According to HSE06, a potassium-for-molybdenum substitution (KMo) in molybdenite (molybdenum(IV) sulfide) (P6_3/mmc) (remark: not converged with the cell's size; a lower state may be missing) has a transition level below conduction band (-1/-2) of 0.71 eV.